Simulation summary

La6WO12 (space group R-3)
functional: r2SCANh
cell volume per atom: 16.0 Å³ per atom

L12 ScAl3 (space group Pm-3m)
functional: isotropic Eliashberg theory in r2SCAN
isotropic Eliashberg Tc: 0.0 K